We ran CCSD(T)//PBE0-D3(BJ) on the gas-phase reaction Sb(OtBu)3 → Sb(OH)(OtBu)2 + Me2C=CH2 (remark: not checked against measurements) and found that its reaction enthalpy at 298 K is 60.8 kJ/mol.
When the gas-phase reaction AlH2(hfac) → Al(hfac) + H2 (hfac: hexafluoroacetylacetonate) is calculated with RPBE//PBE0-D3(BJ) (remark: not checked against measurements), the reaction enthalpy at 298 K is 107.1 kJ/mol.
When the gas-phase reaction Al(CH3CH(CH2)CH3)2F → AlF + CH3CH(CH3)CH2CH2CH(CH3)CH3 is calculated with ωB97M(2)//PBE0-D3(BJ) (remark: not checked against measurements), the reaction enthalpy at 298 K is 70.8 kJ/mol.
We ran RPBE//PBE0-D3(BJ) on the gas-phase reaction CH2CHCCH → CH2CCCH + H and found that its reaction enthalpy at 298 K is 371.5 kJ/mol.
We ran CCSD(T)//PBE0-D3(BJ) on the gas-phase reaction Mo(NMe2)4 + SiH4 → MoH(NMe2)3 + SiH3(NMe2) (remark: not checked against measurements; a ground state's spin is unsure) and found that its reaction enthalpy at 298 K is 50.1 kJ/mol.
When the gas-phase reaction Ge(NMe2)4 → GeH(NMe2)3 + MeN=CH2 is calculated with PBE0-D3(BJ) (remark: not checked against measurements), the reaction enthalpy at 298 K is 120.7 kJ/mol and the reaction entropy at 298 K and 1 bar is 193 J/(mol K).
When the gas-phase reaction AlH2(OMe) → AlH + MeOH is calculated with ωB97M-V//PBE0-D3(BJ) (remark: not checked against measurements), the reaction enthalpy at 298 K is 247.7 kJ/mol, the Gibbs energy of reaction at 298 K and 1 bar is 209 kJ/mol, the Gibbs energy of reaction at 500 K and 1 bar is 182 kJ/mol and the Gibbs energy of reaction at 700 K and 1 bar is 156 kJ/mol.
When the gas-phase reaction HfCp2Cl2 + SiH3NHSiH3 → Hf(N(SiH3)2)CpCl2 + CpH (second reactant: a molecular model of an imide bridge; surface modeled: silicon nitride) is calculated with ωB97M-V//ωB97X-D3(BJ) (remark: not checked against measurements), the reaction enthalpy at 298 K is 53.8 kJ/mol, the Gibbs energy of reaction at 100 °C and 1 bar is 54.1 kJ/mol, the Gibbs energy of reaction at 200 °C and 1 bar is 54.2 kJ/mol, the Gibbs energy of reaction at 300 °C and 1 bar is 54.3 kJ/mol and the Gibbs energy of reaction at 400 °C and 1 bar is 54.5 kJ/mol.
We ran CCSD(T)//PBE0-D3(BJ) on the gas-phase reaction SnH3(SH) → SnH2 + H2S (remark: not checked against measurements) and found that its reaction enthalpy at 298 K is 124.0 kJ/mol.
We ran ωB97M(2)//PBE0-D3(BJ) on the gas-phase reaction Sn(vinyl)4 → SnH(vinyl)3 + C2H2 (remark: not checked against measurements) and found that its reaction enthalpy at 298 K is 155.5 kJ/mol.
We ran ωB97M-V//PBE0-D3(BJ) on the gas-phase reaction Mo(NEt2)6 + H2O → Mo(NEt2)5(OH) + HNEt2 (remark: not checked against measurements; a species has a lower, rearranged form) and found that its reaction enthalpy at 298 K is -65.6 kJ/mol, its Gibbs energy of reaction at 298 K and 1 bar is -86 kJ/mol, its Gibbs energy of reaction at 500 K and 1 bar is -99 kJ/mol and its Gibbs energy of reaction at 700 K and 1 bar is -111 kJ/mol.
When the gas-phase ligand exchange NbBr5 + BH3 → NbHBr4 + BH2Br is calculated with PW6B95-D3(BJ)//ωB97X-D3(BJ) (remark: not checked against measurements), the reaction enthalpy at 298 K is 11.4 kJ/mol.